DFT results

Calculations on Ca2RuCu3Ga4 (No. 115) with DFT (r2SCAN) yield a mean Bader charge (Ca) of 1.41 e, a mean Bader charge (Ru) of -0.70 e, a mean Bader charge (Cu) of -0.52 e and a mean Bader charge (Ga) of -0.13 e. With r²SCAN+rVV10, we obtain for Cs2KBP2 (No. 12) a hole mass (along b) of 5.5 m_e, a hole mass (at 12° from a) of 10 m_e and a hole mass (at 12° from the normal to the ab plane) of 21 m_e.